Computed values

When BAl2N3 (Cc) (+2% biaxial strain in the (100) plane, other dimensions held) is calculated with r2SCAN meta-GGA (remark: without LO-TO splitting), the highest-frequency Γ mode without LO–TO splitting is 837 1/cm. When SrMg₂P₂O₈ (P3̄) is calculated with DFT (PBEsol), the Voigt–Reuss–Hill shear modulus is 27.73 GPa, the Hill-averaged Young's modulus is 74.62 GPa, the C11 is 122.4 GPa, the C12 is 60.04 GPa and the C13 is 60.31 GPa. We ran HSE12s on CuAgHgGeS₃Te (P1) and found that its me* is 0.13 m0. We ran r2SCAN+D3(BJ) on Ag₂Ga₂S₃Te (P3m1) (at 1 GPa) and found that its electronic density of states near the Fermi level (within about 0.2 eV) is 0.269 states/eV per atom.